Computed values

Crystal  Symmetry  Case  Theory  Remark  Result
orthorhombic La$_2$CuN$_3$  #71  -  PBEsol  -  average DOS within approximately ±0.2 eV of the Fermi level 0.661 states/eV per atom; Hill shear modulus 72.55 GPa; Young's modulus (Voigt–Reuss–Hill average) 186.5 GPa; highest spin moment of any atom 0.097 Bohr magnetons; Poisson's ratio from the Hill-averaged bulk and shear moduli 0.285; longitudinal wave speed c$_L$ in a polycrystal 5.766 km s⁻¹
hexagonal TmZnSn  #194  -  PBEsol  -  average DOS within approximately ±0.2 eV of the Fermi level 2.926 states/eV per atom; spin polarization near the Fermi level -90.05 %; highest spin moment of any atom 1.272 Bohr magnetons
tetragonal Ni$_7$AlGe$_2$  #139  -0.75% biaxial strain in the (001) plane  PBEsol  -  average DOS within approximately ±0.2 eV of the Fermi level 0.500 states/eV per atom; energy relative to the unstrained structure 0.787 meV per atom; avg. in-plane stress (+ = tension) -1.090 GPa
hexagonal ScAuNiGa  #186  -  PBEsol  -  average DOS within approximately ±0.2 eV of the Fermi level 0.501 states/eV per atom
hexagonal TiS$_2$ (titanium disulfide)  #194  -  r²SCAN+D3(BJ)  -  average DOS within approximately ±0.2 eV of the Fermi level 0.227 states/eV per atom; Hill shear modulus 23.28 GPa; Young's modulus (Voigt–Reuss–Hill average) 59.88 GPa; total energy relative to the octahedrally coordinated 1T polytype 171.7 meV per atom; Poisson's ratio from the Hill-averaged bulk and shear moduli 0.286
monoclinic Ti$_2$WAl$_2$  #12  -2.4% biaxial strain in the (001) plane  HSEsol  -  average DOS within approximately ±0.2 eV of the Fermi level 0.432 states/eV per atom; energy relative to the unstrained structure 18.58 meV per atom; avg. in-plane stress (+ = tension) -8.371 GPa
Rb2VBr5  I4mm  -0.8% uniaxial strain along [001]  mBEEF  doubtful: the average over energy may be far from the value at the Fermi level itself, and can even change the other way  average DOS within approximately ±0.2 eV of the Fermi level 0.697 states/eV per atom
Ni2Co5Cu  Cmmm  -  HSE06  -  average DOS within approximately ±0.2 eV of the Fermi level 0.265 states/eV per atom; spin polarization near the Fermi level -24.31 %; highest spin moment of any atom 2.068 Bohr magnetons